Computed values

Calculations on an Al vacancy near the interface of SiO2 on the polar faces of Al0.25Ga0.75N (3.1 Å into the Al0.25Ga0.75N from interface 1, the metal face, (0001), of Al0.25Ga0.75N against SiO2, at a site bonded to 4 N) with HSE06 (remark: one site in one model; a metastable level; the defect moves or rebonds away from this site; not converged with the cell's size; this method missed its lab check; includes rebonding) yield an ε_vert(+3→+2) − E_VBM(Al0.25Ga0.75N) of 2.11 eV, an ionic relaxation energy in charge state +2 after a vertical transition from charge state +3 of 0.88 eV, an ε_vert(+2→+3) − E_VBM(Al0.25Ga0.75N) of 0.03 eV, an ionic relaxation energy in charge state +3 after a vertical transition from charge state +2 of 1.21 eV and an offset ΔQ of the potential energy minima in the configuration coordinate diagram, +3/+2 of 4.2 amu^½ Å.